Simulation summary

Calculations on the reaction Si(SiH3)4(g) + H* → Si(SiH3)3* + SiH4(g) (exchange with a surface group; the two bonds swap partners) at a surface Si atom on H-covered Si(110) (1.25 nm² cell) with r2SCAN+rVV10 yield a length of the new Si-Si bond in the product of 2.38 Å.

Calculations on Cu on Y's site in cubic Y2O3 (space group Ia-3) (on the Y site with 6 O neighbours at a mean 2.28 Å, net spin 1 μB at charge -1 and 0 μB at charge -2) with r²SCAN (remark: it has rearranged away from the named sites; such barriers missed their lab check, and real ones can be far lower) yield a classical electron-capture energy barrier from the crossing of the configuration-coordinate curves, initial charge -1 of 0.08 eV and a Marcus electron-capture barrier, q = -1 of 0.05 eV.

With r2SCAN+rVV10, we obtain for a bilayer of GaSe-type Ga2SeTe (Se-Ga-Ga-Te from the bottom) on SnSe2 with its upper layer shifted 5/6 of the cell's long diagonal from AbC CbbC stacking (bottom-to-top lettering, capital letters mark anions, one common strained lattice for all layers, AbC AccA registry at 1/3) (remark: not checked against measurements) an energy relative to AbC AccA stacking of 51.25 meV per unit cell, a perpendicular distance between facing atomic planes of neighbouring layers of 3.617 Å and an electrostatic potential difference (vacuum above minus vacuum below) of 394.6 mV.

With LAK on r2SCAN geometries, we obtain for an O atom (bonded to 1 Ga and 3 Zn at 1.84 to 2.28 Å) in non-crystalline Ga-Zn oxide of metal composition Ga:Zn = 1:1 (quenched sample no. 4, free of defects) (remark: such values missed their lab check; a learned potential made the glass) a C_Q (e²qQ/h) of ¹⁷O of -3.15 MHz.

Calculations on vacancy-assisted Ni migration in cubic OsAl (space group Pm-3m) (substituting for Al, as a complex with a vacant Al site) with PBEsol on r2SCAN geometries (remark: the same calculation in r2SCAN missed its lab check; an upper bound) yield an extrinsic diffusion activation energy (fixed vacancy concentration) of 3.72 eV.

With HISS, we obtain for an O vacancy with added 2 F near the interface of SiO2 on Si(001) (model 2) (a-SiO2 side of interface 1, d = 1.4 Å) (remark: one site in one model; shallow levels aren't counted) an equilibrium charge state for any Fermi level position in the Si gap of 0.00 e.

With r2SCAN molecular dynamics, we obtain for the recoil ejection of HfF from the surface of initially bare monoclinic HfO2(-111), then modified (added HF: 0.8 per nm²) (kick along the outward normal to the group HfF as a whole with ligands that it shared with its neighbours, which has 6 Hf-O and 1 F-Hf bonds to the surface and whose Hf lies 1.71 Å below the highest atom, 1.31 nm² cell at 0 K) (remark: not checked against measurements; may be off, as the trajectory didn't conserve energy well) an estimated outward kinetic energy of the ejected HfFO(OH) after a recoil of 16.88 eV of 0.06 eV.

Calculations on the ligand-exchange pathway from BBr2CH2CH3 + Zn(C2H5)2 to BBr(CH2CH3)2 + Zn(C2H5)Br in the gas phase with r2SCAN-D4//ωB97X-D3(BJ) (remark: not checked against measurements) yield an enthalpic barrier at 298 K from infinitely separated reactants along the singlet reaction path of -5.1 kJ/mol.

With r²SCAN, we obtain for V_O–H complex near the a-HfO2/a-InGaZnO4 interface (a-InGaZnO4 side of interface 2, d = 2.0 Å) (remark: one site in one model; a nearby site is lower; a lower state of another sort isn't counted; a lower structure may be missing; the passivant doesn't stay bonded at the defect; includes a wider rearrangement of the stack; its depth differs with its charge; not checked against measurements) an energy gain on capture of a free H atom (positive if bound), Fermi level at the a-InGaZnO4 valence band maximum of 4.54 eV, a binding energy of H relative to a free H atom (positive if bound), Fermi level at midgap of amorphous InGaZnO4 of 3.78 eV and a binding energy of H relative to a free H atom (positive if bound), Fermi level at the CBM of amorphous InGaZnO4 of 3.03 eV.

Calculations on a nearest-neighbor H_{i}–N_{O} pair in theta-aluminum oxide (charge +1, spin 1/2, on the O site with 3 Al at a mean 1.79 Å, about C1 symmetry, nucleus: H with 1 O at 1.07 Å, part of the defect, 3.15 Å from the atom with the most spin) with r2SCAN on HSE06 geometries (remark: this charge is never the stable one) yield an A_iso(¹H) of 0.08 MHz, a ¹H anisotropic hyperfine constant b (A∥ = a + 2b) of 2.13 MHz and a site spin magnetisation (Voronoi-cell integration) of 0.000 electrons.

With rev-vdW-DF2, we obtain for the reaction AlCpI* → AlI* + (Cp)* on Al-terminated NiAl(100) (remark: the barrier may be far too high, as the path may not begin at the reactant's lowest pose; further bonds break past the saddle) a length of the breaking Al-C bond in the transition state of 2.63 Å, a magnitude of the imaginary frequency at the transition state in the rigid-slab approximation of 12 cm^-1, a Q_ads^TS (Bader, net) of -2.43 e and a zero-point energy correction to the forward activation energy of 0.01 eV.

With PBEsol on rescaled r2SCAN geometries, we obtain for a free-standing 1.39 nm thick (0001) film of Ti (space group P63/mmc) (6 atomic layers) (remark: functionals differ widely on its moments) a largest atomic moment, m_max of 0.13 μ_B, a minimum local magnetic moment (negative if antiparallel to the largest) of -0.03 μ_B and a summed site magnetic moments Σm_i per 6-atom cell of 0.22 μ_B.

Calculations on La on Hf's site next to Si on Hf's site in HfSiO4 (space group I41/amd) (in its lowest form at each charge) with r²SCAN (remark: the pair may not be bound; not checked against measurements) yield a ΔV_rel (q = -3, E_F = E_V) of 29.4 Å³, an Ω_rel for q = -3 with E_F at the conduction-band minimum of 17.5 Å³, a gradient of formation energy against tensile biaxial strain, (001) plane, charge -3, p-type limit (E_F at VBM) of -557 meV/%, a lowest slope of formation energy vs. tensile strain among defect orientations, uniaxial stress along [100], charge -3, Fermi level at the valence band maximum of -267 meV/% and a max. dE_f/dε over orientations (uniaxial stress ∥ [100], tensile ε > 0, q = -3, E_F = E_VBM) of -261 meV/%.

With r2SCAN + transition-state theory with a kT/h prefactor, we obtain for a twofold-coordinated N with a dangling bond (bonded to two Si) near Si3N4/Al0.25Ga0.75N interfaces on polar Al0.25Ga0.75N faces (4.8 Å into the amorphous Si3N4 from interface 2, the N face, (000-1), of Al0.25Ga0.75N against Si3N4, total charge 0, reaction: N-H + H′2 → N-H′ + HH′) (remark: one path at one site in one model; more than one step, with one saddle converged; HSE06 and r2SCAN have different tops; not checked against measurements) a log10 k_f (k_f in s⁻¹, ZPE-corrected) at 125 °C of -7.2, a log10 k_f (k_f in s⁻¹, ZPE-corrected) at 400 °C of 1.3, a log10 of the ZPE-corrected reverse rate constant in s⁻¹ at 125 °C of -7.2 and a log10 of the ZPE-corrected reverse rate constant in s⁻¹ at 400 °C of 1.3.

Calculations on Se on P's site next to a vacancy of P in zinc-blende InP (space group F-43m) (charge +1, spin 1/2, about C1 symmetry, nucleus: In with 4 P at 2.55 to 2.57 Å, 8.4 Å from the atom with the most spin) with DD-PBE0 on HSE06 geometries (remark: this charge is never the stable one; the isotropic part lacks core polarization) yield an isotropic part of the ¹¹⁵In hyperfine interaction of 117 MHz and an axial component of the ¹¹⁵In hyperfine tensor, (A∥ − a_iso)/2 of 6.86 MHz.

Calculations on the gas-phase reaction Mo(Me-amd)3 + H2 → MoH(Me-amd)2 + HMe-amd (Me-amd: N,N'-dimethylacetamidinato) with transition-state theory on ωB97M(2)//PBE0-D3(BJ) (remark: not checked against measurements; oxidative addition wasn't searched) yield a decadic logarithm of the rate per molecule (s⁻¹) at T = 200 °C with 100 Pa of the co-reactant of -13.7, a decadic logarithm of the rate per molecule (s⁻¹) at T = 300 °C with 100 Pa of the co-reactant of -10.6 and a decadic logarithm of the rate per molecule (s⁻¹) at T = 400 °C with 100 Pa of the co-reactant of -8.4.

Calculations on a Bi_{S} center in zincblende cadmium sulphide (space group F-43m) with r2SCAN with HSE06 band edges (remark: a further charge may be stable; this method missed its lab check) yield a lowest stable charge state q of -1 e.

With r2SCAN+rVV10, we obtain for F-covered (15.3 per nm²) rearranged C54-TiSi2(001), starting from the bare surface (1.57 nm² surface cell) (remark: a rebuilt layer, which a real surface needn't reach) a mean Bader net atomic charge of added fluorine atoms bonded to 1 silicon and 1 titanium of -0.86 e, a mean Si–F bond length for added F bonded to 1 Si and 1 Ti of 1.629 Å and a mean F–Ti distance for added F bonded to 1 Si and 1 Ti of 2.243 Å.

With HSE06 on r2SCAN geometries, we obtain for an O atom (bonded to 3 Ga; to 1 In and 2 Ga without the defect; 2.35 Å from the defect) at interstitial H (charge -1; as H on metal; nearest metals In at 1.9 Å, Ga at 1.9 Å, Zn at 2.6 Å, Ga at 2.8 Å and Zn at 3.1 Å) in In-Ga-Zn oxide (amorphous, 1:4:1 metal atomic ratio) (remark: such values missed their lab check; a learned potential made the glass; usually not the lowest form at this charge; includes a lasting rearrangement of the glass) a C_Q (e²qQ/h) of ¹⁷O of 3.94 MHz.

Calculations on the gas-phase insertion TS for RhCl3 + SiHCl → Rh(SiHCl2)Cl2 (singlet PES, step 2/2) with ωB97X-D3(BJ) yield an interatomic distance R(Rh-Cl) for the bond cleaved during the reaction of 2.95 Å, a Mayer bond order (MBO) of the Rh–Cl bond cleaved during the reaction of 0.19, a r(Rh–Si) for the bond made in the reaction of 2.20 Å, a MBO(Rh–Si) for the bond formed during the reaction of 1.08, a r(Si–Cl) for the bond made in the reaction of 2.07 Å and a MBO(Si–Cl) for the bond formed during the reaction of 1.07.

With GGA-PBEsol, we obtain for InAs (space group F-43m) (in compression along [111], other stresses relaxed) a true stress in compression at 0.8% strain of 0.71 GPa, a true stress in compression at 2% strain of 1.77 GPa, a true stress in compression at 4% strain of 3.52 GPa, a true stress in compression at 6% strain of 5.17 GPa, a true stress in compression at 8% strain of 6.66 GPa and a true stress in compression at 10% strain of 8.03 GPa.

Calculations on the abstraction reaction RuCl2(CO)3 + CH3 → RuCl(CO)3 + CH3Cl in the gas phase with ωB97X-D3(BJ) yield a distance between the Ru and Cl atoms of the reacting bond in the first reactant of 2.31 Å, a BO_Mayer(Ru–Cl) of the reacting bond in reactant 1 of 0.95 and a q_Hirshfeld(Ru) in the first reactant of 0.39 e.

Calculations on Au on Ti's site in rutile TiO2 (space group P42/mnm) (net spin 1 μB at charge 0 and 0 μB at charge -1, in a metastable form at charge 0 and -1) with HISS (remark: one charge is never the lowest (negative U); depends on the cell's size; a lower state was found; this method missed its lab check) yield an acceptor level (−/0) above E_v of 1.88 eV and an acceptor level (−/0) below E_c of 2.28 eV.

With ωB97M-V/C-PCM//B3LYP-D4, we obtain for the cleavage of the Ge–O bond by HF in water for the Ge(OH)3-OSiH3 cluster model of oxidized SiGe (with 2 extra explicit water molecules and 1 M etchant, via an associative route) (remark: this method missed its lab check) a Gibbs free energy of the reactant complex relative to the separated reactants at 25 °C of 30.0 kJ/mol, a Gibbs energy of activation for TS1 measured from the separated reactants (Ge-F formation and H transfer, 25 °C) of 37.3 kJ/mol, a Gibbs energy change from the separated reactants to the first intermediate (adduct) at 25 °C of 34.9 kJ/mol, a ΔG(IM2) relative to isolated reactants (adduct, T = 25 °C) of 19.2 kJ/mol, a Gibbs free energy of TS3 (Ge-O bond cleavage) relative to the separated reactants at 25 °C of 23.6 kJ/mol and a Gibbs free energy of the product complex relative to the separated reactants at 25 °C of 28.2 kJ/mol.

Calculations on an O atom (bonded to 4 Zn at 1.95 to 2.30 Å) in non-crystalline In-Zn oxide of metal composition In:Zn = 1:3 (quenched sample no. 6, free of defects) with LAK on r2SCAN geometries (remark: such values missed their lab check; a learned potential made the glass) yield a C_Q (e²qQ/h) of ¹⁷O of 1.98 MHz.

Calculations on amorphous TiB2 with one Ti atom replaced by Bi (site-averaged) with r²SCAN (remark: a learned potential made the glass) yield an atoms-in-molecules (AIM) charge on Bi of 0.35 e, a Bi Bader volume of 19.4 Å³, a magnetic moment of Bi of 0 μ_B and a distance from Bi to its nearest neighbor of 2.47 Å.

Calculations on an O atom (neighbours Ga at 1.84 Å (which has 4 O), Zn at 1.88 Å (4 O), Zn at 1.91 Å (4 O)) in amorphous Ga-Zn oxide (Ga:Zn = 1:5) (defect-free, quenched sample 4) with HSE06 ΔSCF on r2SCAN geometries (remark: not checked against measurements; a learned potential made the glass) yield an O 1s core-level shift (CLS) from the mean O binding energy in the pristine film of 0.05 eV.

Calculations on Cl_O-doped TiO2 anatase (I41/amd) at 1.56% O-site occupancy (9.1×10^20 cm^-3) (supercell with periodic neutral dopants, lattice constants from r2SCAN for the undoped host, m site, no spin-orbit) with r²SCAN (remark: the same calculation in HSE06 missed its lab check; another form is close in energy, and other methods may prefer it) yield a computed change in E_g with doping (host-like valence edge to host-like conduction edge) of 0.105 eV.

Calculations on a capacitor stack at 0 V (film: wurtzite Zn0.67Mg0.33O (0001), both electrodes: Zr (0001)) (single-domain film 8 cation planes thick, less abundant cation ordered in zigzag chains, hexagonal close-packed zirconium strained to match the film) with r2SCAN+rVV10 (remark: not checked against measurements; an interface reacted; carriers spilled into the film in r2SCAN+rVV10, so barriers and fields reflect a pinned band edge, not the interface) yield a polarization along the film normal for the mid-film geometry at zero electric field, with respect to the layered hexagonal structure of 85.1 μC/cm2 and a D-field in the middle of the film of 87.1 μC/cm2.

With PBEsol on HSE06 geometries, we obtain for a Pd_{Ge} center in rutile germania (charge -1, spin 1/2, about C2h symmetry, nucleus: Ge with 6 O at 1.86 to 1.92 Å, 3.43 Å from the atom with the most spin, mean of 2 alike) a C_Q(⁷³Ge) of 11.1 MHz and a site spin magnetisation (Voronoi-cell integration) of 0.002 electrons.

Calculations on a Ga atom (neighbours O at 1.87, 1.92, 1.96 and 2.01 Å; nearest metal Zn at 2.76 Å; 2.02 Å from the defect) with the most spin in its sphere at an O vacancy with one H 2.6 Å away (charge 0; as H on metal; the missing O was bonded to 1 Ga and 3 Zn; the metals nearest to the vacant site are Ga at 2.0 Å, Zn at 2.3 Å, Zn at 2.6 Å, Zn at 2.8 Å and Zn at 3.3 Å) in amorphous InGaZnO4 with a low mass density of 5.53 g cm⁻³ with HSE06 on r2SCAN geometries (remark: not checked against measurements; a learned potential made the glass; the structure isn't a minimum in HSE06; it may ionize in a larger cell; this method's Ga and In couplings were 30 to 70% too small in two measured radicals; the isotropic part lacks core polarization; this form is never the stable one in HSE06) yield an a_iso for ⁶⁹Ga of 1492 MHz, a ⁶⁹Ga principal HFCC (smallest in magnitude) of 1450 MHz, a principal value of A(⁶⁹Ga) with the second-largest magnitude of 1452 MHz and a ⁶⁹Ga HFC tensor principal value of greatest magnitude of 1574 MHz.

With PBEsol on HSE06 geometries, we obtain for a nearest-neighbor Ti_{Si}–P_{Si} pair in β-silicon nitride (charge 0, spin 1/2, about C1 symmetry, nucleus: Si with 4 N at 1.68 to 1.74 Å, 3.13 Å from the atom with the most spin) (remark: the isotropic part lacks core polarization) an isotropic hyperfine interaction with the ²⁹Si nucleus of -16.4 MHz and an axial spin-dipolar term b of the ²⁹Si A-tensor (A∥ = a_iso + 2b) of -1.22 MHz.